Calculated properties

[HSE06-D3(BJ)//r²SCAN+rVV10] clean Si(111)-2×2 with adatoms, reaction SiH3Cl(g) → SiH2Cl* + H* (dissociative adsorption; SiH2Cl goes to the Si rest atom and H to the Si adatom) at an adatom and the nearest rest atom (bare Si and bare Si), 1.54 nm² cell (remark: not checked against measurements): adsorption energy before reaction (negative if bound) = -0.48 eV, reaction energy (from the separated reactants to the product) = -2.25 eV
[RPBE//r²SCAN+rVV10] α-cristobalite SiO2(101) surface with a single-silanol density of 4.9 nm⁻², reaction O-MoCl4* + H2 → O-MoHCl3* + HCl (co-reactant's ligand exchange; following O-H* + MoCl5 → O-MoCl4* + HCl; the grafted Mo is bonded to one O of the surface), 1.63 nm² cell (remark: not checked against measurements): adsorption energy before reaction (negative if bound) = 0.04 eV, reaction energy (from the separated reactants to the separated products) = 0.62 eV, reaction energy (from the separated reactants to the adsorbed products, before desorption) = 0.89 eV, desorption energy of the gaseous product = -0.27 eV